crystal & space group & system & method & remark & result \\
\hline
trigonal YMn2ScO6 (yttrium manganese scandium oxide) & P31m & - & r2SCAN & - & ρ_calc 4.86 g/cm³; energy relative to competing phases 6 meV atom⁻¹; atomization energy per atom 6.17 eV atom⁻¹ \\
orthorhombic NaHgAs (sodium mercury arsenide) & Cmcm & - & r2SCAN+rVV10 & - & ρ_calc 6.42 g/cm³; energy relative to competing phases 38 meV atom⁻¹; atomization energy per atom 1.95 eV atom⁻¹ \\
orthorhombic MnAlO3 (manganese aluminum oxide) & Pnma & - & HSE06 & the magnetic order is undecided & highest magnetic moment on any atom 3.37 μB; saturation magnetization 0.00 T \\
monoclinic La5Cr5O14 (lanthanum chromium oxide) & C2 & - & r2SCAN+U & - & ρ_calc 6.67 g/cm³; energy relative to competing phases 51 meV atom⁻¹ \\
MnInGaAlO6 & Pna21 & - & r2SCAN & - & net magnetisation per magnetic atom with non-collinear spins allowed 0.00 μB \\
monoclinic La4Zn5P (lanthanum zinc phosphide) & P21/m & - & r2SCAN & - & heat of formation -0.64 eV atom⁻¹ \\
Sr3SiO5 & P4/ncc & (100) surface & r2SCAN & - & surface energy σ 1.03 J/m² \\
TiCu3P2 & C2/m & - & r2SCAN+rVV10 & - & theoretical bandgap 0.00 eV \\
NdFeTe3 & Pmc21 & - & r2SCAN+rVV10 & - & ρ_calc 6.74 g/cm³; energy relative to competing phases 110 meV atom⁻¹; DOS at the Fermi level 0.34 per eV per atom \\
cubic Cl1 F3 Ge2 & P213 & - & r2SCAN & - & average volume per atom 17.9 Å³ per atom \\
triclinic Mg1 N1 Nb1 O5 Sc2(110) surface & P1 & - & r2SCAN & - & surface energy σ 1.45 J/m² \\
tetragonal Ba5NiO2 (barium nickel oxide) & I4/mmm & - & r2SCAN & the magnetic order is undecided & net spin moment 0.06 μB/atom \\
trigonal Fe2 Rh3 Sn3 Ti2 Zr1 & P3m1 & - & r2SCAN & - & heat of formation -0.58 eV atom⁻¹ \\
Mo2O3 & Ia-3 & - & r2SCAN+U & - & bulk modulus B_0 186 GPa \\
monoclinic Be2 In1 N5 Si2 & C2 & - & r2SCAN & - & heat of formation -1.03 eV atom⁻¹ \\
cubic Ni23B6 (nickel boride) & Fm-3m & - & PBEsol & the magnetic order is undecided & net spin moment 0.06 μB/atom \\
CaPtH6 & F-43m & - & r2SCAN & - & average energy required to remove all H2 0.62 eV per molecule; maximum mass loss as H2 2.51 % \\
orthorhombic Zn3InAlN4 (zinc indium aluminum nitride) & Pnma & - & r2SCAN & - & heat of formation -0.34 eV atom⁻¹ \\
Fe4Pt & R-3m & double counting: fixed, bands: pbesol, kelvin: 600 & PBEsol+DMFT at 600 K with a fixed double counting & - & relative DMFT spectral weight of the magnetic ions at the poorer gap edge (taken as 0 for no gap or a gap set by a wide band) 0.00 %; average long-lived magnetic moment of the Fe atoms from DMFT 2.30 μB \\
tetragonal Sc7Si3 (scandium silicide) & P4/mmm & - & r2SCAN & - & theoretical bandgap 0.00 eV \\
BeH(BH4) & I-4 & - & r2SCAN & - & ρ_calc 0.61 g/cm³; energy relative to competing phases 22 meV atom⁻¹; atomization energy per atom 3.20 eV atom⁻¹ \\
CrFeP2 & Pmn21 & - & r2SCAN & - & highest magnetic moment on any atom 1.88 μB; saturation magnetization 0.75 T; abs(P(E_F)) 40 %; E(lowest non-FM order) − E(FM) 12 meV per magnetic atom \\
Mn2HfSnO6 & R3 & - & r2SCAN+U+rVV10 & - & net spin moment 0.00 μB/atom \\
tetragonal Cs3PrN2 (cesium praseodymium nitride) & P-421m & - & r2SCAN & - & average volume per atom 62.8 Å³ per atom \\
cubic CaCu3O4 (calcium copper oxide) & Pm-3n & - & r2SCAN+U & - & energy relative to competing phases -10 meV atom⁻¹ \\
orthorhombic Hf4CoC2 (hafnium cobalt carbide) & Cmcm & (011) facet & r2SCAN & - & surface energy σ 2.42 J/m² \\
orthorhombic Sr2CaH6 (strontium calcium hydride) & Pnma & reaction: release_H2 & the RPA on a reaction (on r2SCAN's orbitals) & - & energy cost of H2 loss within the random-phase approximation (RPA) 1.94 eV per molecule \\
monoclinic Ge1 O6 Tc2 & C2/m & - & HSE06 & - & net spin moment 0.00 μB/atom \\
CoPd4Ga3 & Pbam & - & r2SCAN & - & bulk modulus B_0 158 GPa \\
TaNbSi2N6 & Cm & - & r2SCAN & - & average volume per atom 10.8 Å³ per atom \\
LaB3O6 & C2/c & - & the RPA on formation and cohesion (on r2SCAN's orbitals) & - & RPA formation energy -2.99 eV atom⁻¹ \\
monoclinic In2 N4 Si1 Zn1 & Pc & - & r2SCAN & - & heat of formation -0.37 eV atom⁻¹ \\